r2SCAN meta-GGA predicts that SiO2 (P41212) (α-cristobalite structure, in tension along [001], other stresses relaxed) (remark: past the first instability in r2SCAN) has a separation of the silicon–oxygen neighbours most extended by the load at 30% applied tensile strain of 1.648 angstrom, a separation of the silicon–oxygen neighbours most extended by the load at 32.5% applied tensile strain of 1.657 angstrom, a separation of the silicon–oxygen neighbours most extended by the load at 35% applied tensile strain of 1.666 angstrom, a separation of the silicon–oxygen neighbours most extended by the load at 37.5% applied tensile strain of 1.677 angstrom, a separation of the silicon–oxygen neighbours most extended by the load at 40% applied tensile strain of 1.686 angstrom and a separation of the silicon–oxygen neighbours most extended by the load at 42.5% applied tensile strain of 1.698 angstrom.